{"formula": "Co2Ir", "sg": "#139", "xc": "DFT (r2SCAN)", "remark": "not the ground state", "density of states within about 0.2 eV of the Fermi energy [states/eV per atom]": 0.951, "average electron speed at the Fermi level [10⁵ m/s]": 4.237, "spin polarization near the Fermi level [%]": -46.72, "highest spin magnetic moment among all atomic sites [μB]": 1.996}
{"formula": "NaLaAl2Ge2", "sg": "#25", "xc": "DFT-PBE", "density of states within about 0.2 eV of the Fermi energy [states/eV per atom]": 0.371}
{"formula": "CoRu", "sg": "#166", "case": "fixed CoFe cell", "xc": "DFT-PBEsol", "remark": "doubtful", "density of states within about 0.2 eV of the Fermi energy [states/eV per atom]": 1.152}
{"formula": "RuCo3Si4", "sg": "#146", "case": "biaxially strained by +1.5% in the (0001) plane", "xc": "DFT (r2SCAN)", "density of states within about 0.2 eV of the Fermi energy [states/eV per atom]": 0.499, "spin polarization near the Fermi level [%]": -44.06, "highest spin magnetic moment among all atomic sites [μB]": 0.767}
{"formula": "B4N2AsP", "sg": "#1", "case": "ε_[001] = +2%, uniaxial", "xc": "DFT-PBE", "density of states within about 0.2 eV of the Fermi energy [states/eV per atom]": 0.138, "strain-induced change in total energy [meV atom⁻¹]": 2.764, "uniaxial stress σ (positive in tension) [GPa]": 4.236}
{"formula": "CoNi3SiGe3", "sg": "Pm", "xc": "DFT-PBE", "density of states within about 0.2 eV of the Fermi energy [states/eV per atom]": 0.299}
{"formula": "CaF2-type NiSi2", "xc": "DFT (LDA)", "density of states within about 0.2 eV of the Fermi energy [states/eV per atom]": 0.290, "average electron speed at the Fermi level [10⁵ m/s]": 6.595}
{"formula": "PtIn2", "sg": "Fm-3m", "xc": "DFT (LDA)", "density of states within about 0.2 eV of the Fermi energy [states/eV per atom]": 0.368, "average electron speed at the Fermi level [10⁵ m/s]": 11.58}
{"formula": "PtFeNi6", "sg": "#225", "xc": "DFT-PBEsol", "density of states within about 0.2 eV of the Fermi energy [states/eV per atom]": 1.147, "spin polarization near the Fermi level [%]": -68.24, "highest spin magnetic moment among all atomic sites [μB]": 2.966}
{"formula": "TaSbI", "sg": "P3m1", "xc": "rev-vdW-DF2", "density of states within about 0.2 eV of the Fermi energy [states/eV per atom]": 0.723, "average electron speed at the Fermi level [10⁵ m/s]": 4.147}
{"formula": "MnCoNi2B2", "sg": "#42", "xc": "DFT-PBE", "density of states within about 0.2 eV of the Fermi energy [states/eV per atom]": 0.829, "spin polarization near the Fermi level [%]": -5.30, "highest spin magnetic moment among all atomic sites [μB]": 1.807}
{"formula": "FeSe", "sg": "Fm-3m", "xc": "RPBE", "remark": "not the ground state", "density of states within about 0.2 eV of the Fermi energy [states/eV per atom]": 1.836, "spin polarization near the Fermi level [%]": -74.85, "highest spin magnetic moment among all atomic sites [μB]": 3.038}
{"formula": "Sc6HgAlC2", "sg": "P4/mmm", "case": "-2.25% biaxial strain in the (001) plane, other dimensions held", "xc": "LDA (VWN)", "density of states within about 0.2 eV of the Fermi energy [states/eV per atom]": 0.696}
{"formula": "WMoN2", "sg": "Pmm2", "case": "+0.75% uniaxial strain along [100]", "xc": "DFT (r2SCAN)", "density of states within about 0.2 eV of the Fermi energy [states/eV per atom]": 0.513, "average electron speed at the Fermi level [10⁵ m/s]": 5.551, "strain-induced change in total energy [meV atom⁻¹]": 0.898, "uniaxial stress σ (positive in tension) [GPa]": 3.954}
{"formula": "VNbSiN", "sg": "R3m", "case": "at 6 GPa", "xc": "DFT-PBEsol", "density of states within about 0.2 eV of the Fermi energy [states/eV per atom]": 0.902, "average electron speed at the Fermi level [10⁵ m/s]": 3.123}
{"formula": "PdSb2S6", "sg": "#12", "xc": "DFT (LDA)", "density of states within about 0.2 eV of the Fermi energy [states/eV per atom]": 0.299}